First-principles data

Compound  Symmetry  Case  Method  Remark  Surface energy σ [J m-2]
KInGe2O6  C2/c  (001) surface, 8.2 Å film  DFT-r2SCAN  -  1.2
TiCo  Cmcm  (001) surface, 4.0 Å film  DFT-PBEsol  -  2.3
NbNiGe (niobium nickel germanide)  Pnma  (100) face, film thickness 9.4 Å  vdW-DF3-opt1  doubtful: it includes the strain energy of another functional's geometry  2.9
Sr4ZnIn3  P4/mmm  (110) surface, 13.9 Å film  r2SCAN+D4  doubtful: it includes the strain energy of another functional's geometry  0.6
Hf₂RuSi₂ (hafnium ruthenium silicide)  P4/mbm  (100) face, film thickness 15.6 Å  TM  doubtful: it includes the strain energy of another functional's geometry  2.8
Ba₃Au intermetallic  Cmcm  (110) face, film thickness 4.2 Å  TM  doubtful: it includes the strain energy of another functional's geometry  0.5
NbSiSb  P4/nmm  (100) face, film thickness 9.1 Å  r2SCAN+SOC  -  1.7
Rb₂PoCl₆  I4/m  (101) face, film thickness 11.9 Å  DFT-PBEsol  -  0.0
Nb₇Rh₆ intermetallic  R3̄m  (101̄1) face, film thickness 8.9 Å  DFT-r2SCAN  -  2.6
Nb₆Mo₅Rh intermetallic  Immm  (001) face, film thickness 20.3 Å  HSE12  doubtful: it includes the strain energy of another functional's geometry  3.2
BaAuGe (barium gold germanide)  P6̄m2  (112̄0) face, film thickness 8.9 Å  PET-OMat-S (machine-learned potential)  -  0.6
Zr₂TiCu intermetallic  P4/mmm  (110) face, film thickness 8.7 Å  DFT-PBEsol  -  1.8
Ga₆Sn intermetallic  P4/nbm  (100) face, film thickness 8.6 Å  MACE-MPA-0 (machine-learned potential)  -  0.5
Y₄CuIn intermetallic  P2₁/m  (010) face, film thickness 7.0 Å  DFT-r2SCAN  -  1.1
FePtCu2  P4mm  (110) surface, 5.7 Å film  DFT-HSE06  doubtful: it includes the strain energy of another functional's geometry  1.7
ScTiIrNi intermetallic  F4̄3m  (110) face, film thickness 6.6 Å  DFT (LDA)  doubtful: it includes the strain energy of another functional's geometry  2.0
LaAu6  C2/c  (001) surface, 8.9 Å film  DFT-PBEsol  -  1.0
Ca₃PdNi intermetallic  P2₁/m  (010) face, film thickness 4.2 Å  optPBE-vdW  doubtful: it includes the strain energy of another functional's geometry  0.7
Ag₂GeS₂Te  Imm2  (100) face, film thickness 8.3 Å  DFT-HSE06  -  0.2
Ba2Mg6In  C2/m  (100) surface, 21.2 Å film  optB88-vdW  doubtful: it includes the strain energy of another functional's geometry  0.5
LaRhPdP2  P4/nmm  (100) surface, 4.2 Å film  PET-OMAD-S (machine-learned potential)  -  1.1
InNb₄B₂P  P6̄m2  (112̄0) face, film thickness 8.2 Å  DFT-r2SCAN  -  2.7
La₃Ru₂Cu₄ intermetallic  C2/m  (010) face, film thickness 8.4 Å  DFT-r2SCAN  -  1.0
SrMgAuAg  R3m  (11-20) surface, 11.7 Å film  r2SCAN+SOC  doubtful: it includes the strain energy of another functional's geometry  0.8
Y₄RhNi intermetallic  C2/c  (001) face, film thickness 5.0 Å  DFT-r2SCAN  -  1.0
Ni₄Cu₅ intermetallic  I4/mmm  (101) face, film thickness 9.5 Å  PET-OMat-S (machine-learned potential)  -  2.1
Bi₃Te₂Se₂  C2/m  (110) face, film thickness 4.2 Å  DFT-r2SCAN  -  0.3
δ-Zr₃Y₄O₁₂  -  (0001) face, film thickness 8.8 Å  vdW-DF3-opt1  doubtful: it includes the strain energy of another functional's geometry  1.1
CdPb₃S₂Se₂  R3̄m  (101̄0) face, film thickness 6.0 Å  DFT-r2SCAN  -  0.4
La₃NPBi  P2₁/m  (010) face, film thickness 8.6 Å  DFT-r2SCAN  -  0.9
Ni5Si  Cmmm  (010) surface, 5.1 Å film  DFT-PBEsol  -  2.6
BaAu₃Bi₃ intermetallic  P6₃/m  (0001) face, film thickness 7.2 Å  DFT-r2SCAN  doubtful: it includes the strain energy of another functional's geometry  0.3